Crystal  Space group  System  Functional  Remark  Result
Au1 In4 Pd1(101) surface  P4/mmm  11.1 Å film  PBEsol  -  work function Φ 4.12 eV
C1 Hf2 Rh6  Fm-3m  -  PET-OMAD-S (machine-learned potential)  -  modulus of rigidity (Hill average) 98.96 GPa; Young's modulus (Voigt–Reuss–Hill average) 259.0 GPa; elastic stiffness c11 328.9 GPa; elastic stiffness c12 173.9 GPa; elastic stiffness c44 116.5 GPa; isotropic Poisson ratio (VRH) 0.309
La4 Sc1 Y4(100) surface  I4/mmm  10.6 Å film  PBEsol+SOC  -  surface energy 1.08 J/m2
Ba3 O9 Ta2 Zr1  P4/mmm  -  WC  -  density of states within about 0.4 eV of the Fermi energy 0.189 states/eV per atom
Cu2 O2 Sc1 Te2 Y1  P4mm  -  SevenNet-0 (machine-learned potential)  -  cell volume per atom 18.1 Å^3/atom
Ag2 B1 In1 Se4  I-4  Tl substituting for In (Tl<sub>In</sub>), 1 in 4  PBEsol  -  substitutional energy 0.87 eV
Mo6 Ta1 W5  Immm  -  SevenNet-l3i5 (machine-learned potential)  -  E<sub>form</sub> -0.10 eV atom⁻¹
Hf3TiSe8  P-3m1  Br substituting for Se (site 3 of 4), 1 in 24  HSE06+D3(BJ)  doubtful: it includes the strain energy of another functional's geometry  substitutional energy -0.30 eV
Bi1 Li2 Te4 Y1  P2/m  -  r2SCAN  -  a-axis length 7.539 Å; b 4.377 Å; c 7.610 Å
YSc2CuAl3Ge2  Amm2  -  PBEsol  -  density of states within about 0.2 eV of the Fermi energy 0.487 states/eV per atom
La1 Rh9 Sc2(100) surface  C2/m  12.6 Å film  vdW-DF3-opt2  -  work function Φ 4.67 eV
Ca1 Ni3 O4  Pm-3n  neutral Ca-site vacancy (V<sub>Ca</sub>), 32-atom cell  HSE06  -  total magnetic moment per cell 2 μB; largest single-site spin moment (m<sub>max</sub>) 0.194 μB
Ag2 Sb1 Se1 Te2(110) surface  Cmc2<sub>1</sub>  12.4 Å film  TM  -  work function Φ 5.09 eV
Bi2VSbO8  I-4  -  HSE06  -  E<sub>form</sub> -1.57 eV atom⁻¹
La2Ir3CuP4  P-4m2  -  r2SCAN  -  density of states within about 0.4 eV of the Fermi energy 0.412 states/eV per atom
Rh1 Ti3  Cmcm  -  r2SCAN  -  density of states within about 0.4 eV of the Fermi energy 0.913 states/eV per atom
Ga4SnSb2S  Fmm2  -  r2SCAN  -  E<sub>form</sub> -0.21 eV atom⁻¹
Ca2 Mn1 O6 Sb1  C2/m  neutral Mn-on-Ca antisite (Mn<sub>Ca</sub>), 40-atom cell, from the pure elements  r²SCAN+rVV10  not the ground state  E<sub>f</sub> 3.57 eV
Cu2 Ni3  R-3m  -  PBEsol  -  computed E<sub>g</sub> 0.00 eV
Pt3 Se10 Zr2  C2/m  ultrathin sheet, 1 layer  rVV10  -  computed minimum direct energy gap 0.734 eV
Cu1 O2 Sr1  Cmcm  Ru substituting for Cu (Ru<sub>Cu</sub>), 1 in 8  HSEsol  -  largest single-site spin moment (m<sub>max</sub>) 1.861 μB
Nb5WMn4  P4/mmm  (110) surface, 4.3 Å film  PBEsol  -  work function Φ 4.39 eV
Ag8 In1  I4/mmm  -  r2SCAN  -  cell volume per atom 17.7 Å^3/atom
Ba1 O6 Sn1 Ti2  P4mm  Cl substituting for O (Cl<sub>O</sub>) (site 4 of 4), 1 in 24  PBEsol  doubtful: the moment doesn't fit the electron count, so bands are partly filled on this k-mesh  total magnetic moment per cell 0.556 μB; largest single-site spin moment (m<sub>max</sub>) 0.128 μB